First-principles data

Task: estimate the GGA-PBEsol result for Y2Sc2Si2N in I4/mmm (on the lattice of Y2Sc2Ge2N).
Answer: 300 K lattice-scattering resistivity in the basal plane 75.48 uOhm cm, ρ_c (phonon-limited, 300 K) 92.70 uOhm cm, total EPC strength λ 0.420 and 300 K electron mean free path 2.743 nm